With LDA, we obtain for Sb4 Sn1 Te7 (P-3m1) a V/N of 31.2 Å³ per atom.

With HSE06, we obtain for K2TaNbO6 (P4/mmm) a calculated minimum direct energy gap of 3.286 eV.

Calculations on Co2 W1 (C2/m) (in the unit cell of TaCo2) with PBEsol yield a mean NN distance of 2.511 Å and a W-site bond length averaged over the 12 nearest neighbours of 2.616 Å.

Calculations on Cd1 S1 (R3m) (at a pressure of 3 GPa) with PBEsol yield a harmonic mean of the directional hole effective masses of 0.327 m_0. When Cd1 S1 (P63mc) at ambient pressure is measured, the hole mass is 0.8 m_e (density-of-states).

Calculations on In1 Nb7 (Cmmm) (at a pressure of 3 GPa) with LDA yield a DOS within ~0.2 eV of EF of 0.785 states/eV per atom.

With LDA, we obtain for fcc Ar (Fm-3m) (at 3 GPa) an effective mass of electrons of 0.49 m_0. Measurements on Ar (solid, Fm-3m) at ambient pressure find an electron mass of 0.45 m_e (from Wannier series of CH3I impurity, impurity exciton spectra).

Calculations on Cu1 In2 Mn1 S4 (Pmm2) with OFR2 yield a net magnetization of 0.54 μ_B/atom.

Calculations on B3 N6 Na1 Pb2 Sr2 (Fmmm) with r2SCAN yield a calculated electronic band gap of 1.09 eV.

Calculations on Al2 C1 Mo3 (P4132) (ε_biax = +3% in the (110) plane, all other strains zero) with PBEsol yield a DOS within ~0.4 eV of EF of 0.678 states/eV per atom, an E_strain of 34.69 meV atom⁻¹ and an average in-plane normal stress (+ tensile, − compressive) of 13.18 GPa.

Calculations on Li4 S4 Sn1 (I-42m) with LDA (remark: doubtful) yield a harmonic mean of the directional hole effective masses of 0.722 m_0.

Calculations on Ag2PdO2 (Immm) (-2% biaxial strain in the (010) plane) with PBEsol yield a lowest q = 0 optical phonon frequency ν_opt (minus sign if imaginary) of 27.63 cm⁻¹.

With MACE-MPA-0 (machine-learned potential), we obtain for Sc2Rh4CdAl (P4/mmm) (remark: without LO-TO splitting) a highest phonon wavenumber at q = 0 (without LO–TO splitting) of 292 cm⁻¹.

Calculations on Ga1 Pd5 (Pmmn) with HSE06 yield a DOS within ~0.4 eV of EF of 0.615 states/eV per atom.

With r2SCAN, we obtain for Al4 Nb1 Pt2 W2 (C222) a calculated electronic band gap of 0.00 eV.

With SOGGA, we obtain for Gd2 S2 Te1 (P-3m1) a V/N of 25.8 Å³ per atom.

With PBEsol, we obtain for Cd7 S1 Te6 (R3m) an effective mass of electrons of 0.06 m_0.

Calculations on Bi1 Te1 (Fm-3m) (ε_biax = -1.5% in the (001) plane) with r2SCAN yield a mass per unit volume of 8.470 g/cm3, a mean NN distance of 3.186 Å, a minimum first-shell distance around Te of 3.186 Å, a distance from tellurium to the furthest atom in its first coordination sphere of 3.251 Å and an out-of-plane strain ε⊥ for the (001) orientation of 0.521 %. As measured, unstrained Bi1 Te1 (tsumoite, P-3m1) has a density of 8.23 g/cm³ (calculated from X-ray cell).

With HSE06, we obtain for Cs3RhF6 (C2/m) (+2% uniaxial strain along [010]) a calculated minimum direct energy gap of 4.688 eV.

Calculations on Cr2NiB2 (Immm) with HSEsol yield a DOS within ~0.2 eV of EF of 0.307 states/eV per atom.

With PBEsol, we obtain for CoNiCu9Al (P3m1) a V/N of 11.5 Å³ per atom.

Calculations on H2 S1 Sr2 (P-3m1) (strained +4.5% in shear between [1-100] and [0001]) with sX-LDA yield a calculated electronic band gap of 2.21 eV.

Calculations on Pd2Pt3Ni2 (I4mm) with EAM (force field) yield a V/N of 13.7 Å³ per atom.

Calculations on Mg1 Mn1 O2 (P21/m) (strained +0.75% in shear between [100] and [010]) with PET-OMat-S (machine-learned potential) yield an E_strain of 0.129 meV atom⁻¹ and a shear stress σs of 0.538 GPa.

Calculations on Al4 Nb1 Ta2 W2 (C2/m) with PET-OMAD-S (machine-learned potential) yield a V/N of 16.1 Å³ per atom.